Simulation summary

Formula  Space group  Case  Method  Remark  Result
Hf5TiTe6  P-62m  -  PET-OMat-S (machine-learned potential)  -  formation energy -0.66 eV per atom
AuAg5  P4/mmm  -  PET-OMAD-S (machine-learned potential)  -  formation energy -0.02 eV per atom
PdPtGe  P31m  neutral Pt-on-Ge antisite (next to 3 Pd and 6 Pt), 27-atom cell, from the pure elements  MS0  doubtful: it includes the strain energy of another functional's geometry  formation energy 3.29 eV
ZrNiSi  Imm2  (100) surface, 9.8 Å film  DFT-HSE06  doubtful: it includes the strain energy of another functional's geometry  surface energy 2.35 J/m²